Computed values

harmonic transition-state theory on RPBE//rev-vdW-DF2 gives the reaction Ir(MeCp)(chd)* → Ir(MeCp)* + chd* on Ir(111) (chd: 1,3-cyclohexadiene) (remark: the path may rise further; only an estimate, as no saddle converged; the reactant is unbound in this method, so this means little) a log10 of the forward rate constant in s⁻¹ (200 °C) of -2.6, a log10 of the forward rate constant in s⁻¹ (300 °C) of 0.3 and a log10 of the forward rate constant in s⁻¹ (400 °C) of 2.3.